Simulation summary

Crystal & Space group & Method & Result \\
\hline
Ba$_2$Sc$_2$Ge$_2$O & I4/mmm, No. 139 & HSE06 with spin-orbit coupling & bandgap calculated using HSE06 with SOC 0.00 eV; topological gap (HSE06) 0.00 eV \\
Mg$_2$ZrTl & P4/mmm, No. 123 & r²SCAN & formation energy per atom -0.15 eV atom⁻¹ \\